According to transition-state theory on ωB97M-V//r²SCAN+rVV10, the reaction O-H* + HfCl4 → O-HfCl3* + HCl at a full inhibitor layer of ethanol (bound by EtOH + OH* → C2H5O* + H2O; 5.9 per nm²) on amorphous HfO2 surface with an OH density of 6.7 nm⁻² (1.19 nm² supercell, gas pressure 10 Pa) (remark: not checked against measurements; one patch of a glass that a learned potential made; with estimated vibrations) has a log₁₀ of the net reaction rate per surface site (s⁻¹) at 150 °C, side reactions ignored of -7.8, a log₁₀ of the net reaction rate per surface site (s⁻¹) at 250 °C, side reactions ignored of -6.6 and a log₁₀ of the net reaction rate per surface site (s⁻¹) at 350 °C, side reactions ignored of -5.7.

At the transition-state theory on r²SCAN+rVV10 level, the reaction [C6H5N]H* + Ru(EtCp)(NC4H4) → [C6H5N]Ru(NC4H4)* + EtCpH (Ru(EtCp)(NC4H4) = (ethylcyclopentadienyl)(pyrrolyl)ruthenium) at a full inhibitor layer of aniline (bound by aniline → C6H6N* + ½ H2; 1.9 per nm²) on pristine Ru(0001) (1.57 nm² supercell, gas pressure 10 Pa) (remark: not checked against measurements; a higher saddle may lie on the way; other bonds change too; with estimated vibrations) shows a log₁₀ of the net reaction rate per surface site (s⁻¹) at 150 °C, side reactions ignored of -9.3, a log₁₀ of the net reaction rate per surface site (s⁻¹) at 250 °C, side reactions ignored of -5.0 and a log₁₀ of the net reaction rate per surface site (s⁻¹) at 350 °C, side reactions ignored of -2.1.

According to transition-state theory on r²SCAN+rVV10, the reaction [C6H6N]* + Ru(tmm)(CO)3 → [C6H6N]Ru(tmm)(CO)2* + CO (Ru(tmm)(CO)3 = tricarbonyl(trimethylenemethane)ruthenium) at a full inhibitor layer of aniline (bound by aniline + OH* → C6H6N* + H2O; 4.5 per nm²) on amorphous Al2O3 surface with an OH density of 7.2 nm⁻² (1.11 nm² supercell, gas pressure 10 Pa) (remark: not checked against measurements; from a constrained structure, not a true saddle; one patch of a glass that a learned potential made; the final products' energy is unknown; the slab has a lower form; with estimated vibrations) has a log₁₀ of the net reaction rate per surface site (s⁻¹) at 150 °C, side reactions ignored of -81.4, a log₁₀ of the net reaction rate per surface site (s⁻¹) at 250 °C, side reactions ignored of -66.2 and a log₁₀ of the net reaction rate per surface site (s⁻¹) at 350 °C, side reactions ignored of -55.8.

According to transition-state theory on rev-vdW-DF2//r²SCAN+rVV10, the reaction Mo(MeCp)(CO)2(NO) → O* + C8H7MoNO2* (Mo(MeCp)(CO)2(NO) = dicarbonyl(methylcyclopentadienyl)(nitrosyl)molybdenum) at a full inhibitor layer of bis(dimethylamino)dimethylsilane (bound by SiMe2(NMe2)2 → SiC4H12N* + C2H6N*; 1.3 per nm²), less one molecule per cell, on pristine W(110) (1.48 nm² supercell, gas pressure 10 Pa) (remark: not checked against measurements; an upper limit; with estimated vibrations) has a log₁₀ of the net reaction rate per surface site (s⁻¹) at 150 °C, side reactions ignored of 4.2, a log₁₀ of the net reaction rate per surface site (s⁻¹) at 250 °C, side reactions ignored of 4.2 and a log₁₀ of the net reaction rate per surface site (s⁻¹) at 350 °C, side reactions ignored of 4.1.

At the transition-state theory on HSE06-D3(BJ)//r²SCAN+rVV10 level, the reaction Mo(PhEt)2 → Mo(PhEt)* + PhEt (Mo(PhEt)2 = bis(ethylbenzene)molybdenum) on amorphous SiO2 with 4.1 OH per nm² (1.45 nm² cell, gas at 10 Pa) (remark: r2SCAN+rVV10 missed its lab check on sticking probabilities; a lower path may exist; from a constrained structure, not a true saddle; one patch of a glass that a learned potential made; the slab has a lower form; with estimated vibrations) shows a log₁₀ of the net reaction rate per surface site (s⁻¹) at 150 °C, side reactions ignored of -17.3, a log₁₀ of the net reaction rate per surface site (s⁻¹) at 250 °C, side reactions ignored of -14.2, a log₁₀ of the net reaction rate per surface site (s⁻¹) at 350 °C, side reactions ignored of -12.3 and a log₁₀ of the net reaction rate per surface site (s⁻¹) at 450 °C, side reactions ignored of -10.9.

According to transition-state theory on rev-vdW-DF2//r²SCAN+rVV10, the reaction SiH2I2 → SiH2I* + I* on bare TiN(100) (1.16 nm² cell, gas at 10 Pa) (remark: this method missed its lab check on sticking probabilities; no saddle was found; the product can fall back, so it assumes a further step that takes 1 s) has a log₁₀ of the net reaction rate per surface site (s⁻¹) at 150 °C, side reactions ignored of -1.4, a log₁₀ of the net reaction rate per surface site (s⁻¹) at 250 °C, side reactions ignored of -1.2, a log₁₀ of the net reaction rate per surface site (s⁻¹) at 350 °C, side reactions ignored of -1.1 and a log₁₀ of the net reaction rate per surface site (s⁻¹) at 450 °C, side reactions ignored of -1.0.

According to transition-state theory on HSE06-D3(BJ)//r²SCAN+rVV10, the reaction [C3H4F3S]* + MoO2Cl2 → Cl* + [C3H4F3S]MoO2Cl at a full inhibitor layer of CF3C2H4SH (bound by CF3C2H4SH + NH2* → C3H4SF3* + NH3; 3.4 per nm²) on amorphous Si3N4 film surface with NH2 and NH site densities of 4.3 and 4.3 nm⁻², respectively (1.16 nm² supercell, gas pressure 10 Pa) (remark: not checked against measurements; from a constrained structure, not a true saddle; its edge-sharing tetrahedra may be unusually reactive; one patch of a glass that a learned potential made; the slab has a lower form; the true top may be higher; with estimated vibrations) has a log₁₀ of the net reaction rate per surface site (s⁻¹) at 250 °C, side reactions ignored of 0.4, a log₁₀ of the net reaction rate per surface site (s⁻¹) at 400 °C, side reactions ignored of 0.3 and a log₁₀ of the net reaction rate per surface site (s⁻¹) at 550 °C, side reactions ignored of 0.2.

According to transition-state theory on optB88-vdW//r²SCAN+rVV10, the reaction [C2H3O2]* + AlMe2(OiPr) → Me* + [C2H3O2]AlMe(OiPr)* (AlMe2(OiPr) = isopropoxodimethylaluminium) at a full inhibitor layer of acetic acid (bound by AcOH → C2H3O2* + ½ H2; 6.7 per nm²) on pristine Cu(111) (1.48 nm² supercell, gas pressure 10 Pa) (remark: not checked against measurements; a chelated product may be lower; from a constrained structure, not a true saddle; with estimated vibrations) has a log₁₀ of the net reaction rate per surface site (s⁻¹) at 150 °C, side reactions ignored of -1.8, a log₁₀ of the net reaction rate per surface site (s⁻¹) at 250 °C, side reactions ignored of -1.8 and a log₁₀ of the net reaction rate per surface site (s⁻¹) at 350 °C, side reactions ignored of -1.7.

According to transition-state theory on r²SCAN+rVV10, the reaction Mo(CO)6 → Mo(CO)5* + CO on amorphous InGaZnO4 surface with an OH density of 6.9 nm⁻² (1.16 nm² supercell, gas pressure 10 Pa) (remark: this method missed its lab check on sticking probabilities; one patch of a glass that a learned potential made; the slab has a lower form) has a log₁₀ of the net reaction rate per surface site (s⁻¹) at 150 °C, side reactions ignored of -4.5, a log₁₀ of the net reaction rate per surface site (s⁻¹) at 250 °C, side reactions ignored of -3.7, a log₁₀ of the net reaction rate per surface site (s⁻¹) at 350 °C, side reactions ignored of -3.1 and a log₁₀ of the net reaction rate per surface site (s⁻¹) at 450 °C, side reactions ignored of -2.7.

According to transition-state theory on HSE06-D3(BJ)//r²SCAN+rVV10, the reaction Si-H* + SiCl4 → Si-Cl* + SiHCl3 on Si(100)-(2×1) with two H per dimer, one on each dimer atom (1.18 nm² supercell, gas pressure 10 Pa) (remark: r2SCAN+rVV10 missed its lab check on sticking probabilities) has a log₁₀ of the net reaction rate per surface site (s⁻¹) at 150 °C, side reactions ignored of -13.7, a log₁₀ of the net reaction rate per surface site (s⁻¹) at 250 °C, side reactions ignored of -11.0, a log₁₀ of the net reaction rate per surface site (s⁻¹) at 350 °C, side reactions ignored of -9.1 and a log₁₀ of the net reaction rate per surface site (s⁻¹) at 450 °C, side reactions ignored of -7.8.

At the transition-state theory on r²SCAN+rVV10 level, the reaction O-[C3H9Si]* + Zr(NMe2)4 → O-Zr(NMe2)3* + [C3H9Si]NMe2 (Zr(NMe2)4 = tetrakis(dimethylamido)zirconium) at a full inhibitor layer of (dimethylamino)trimethylsilane (bound by SiMe3(NMe2) + H* → SiC3H9* + C2H7N; 3.0 per nm²) on hydroxylated ZrO2(-111) in the monoclinic phase, with 4.5 bridging OH/nm² (1.33 nm² supercell, gas pressure 10 Pa) (remark: not checked against measurements; a higher saddle may lie on the way; from a constrained structure, not a true saddle; with estimated vibrations) shows a log₁₀ of the net reaction rate per surface site (s⁻¹) at 150 °C, side reactions ignored of -43.1, a log₁₀ of the net reaction rate per surface site (s⁻¹) at 250 °C, side reactions ignored of -36.4 and a log₁₀ of the net reaction rate per surface site (s⁻¹) at 350 °C, side reactions ignored of -31.9.

According to transition-state theory on rev-vdW-DF2//r²SCAN+rVV10, the reaction GaMe3 → GaMe2* + Me* (GaMe3 = trimethylgallium) on pristine Mo(110) (1.12 nm² supercell, gas pressure 10 Pa) (remark: this method missed its lab check on sticking probabilities; a lower, reacted state exists; an upper limit; no saddle was found) has a log₁₀ of the net reaction rate per surface site (s⁻¹) at 150 °C, side reactions ignored of 4.4, a log₁₀ of the net reaction rate per surface site (s⁻¹) at 250 °C, side reactions ignored of 4.3, a log₁₀ of the net reaction rate per surface site (s⁻¹) at 350 °C, side reactions ignored of 4.3 and a log₁₀ of the net reaction rate per surface site (s⁻¹) at 450 °C, side reactions ignored of 3.7.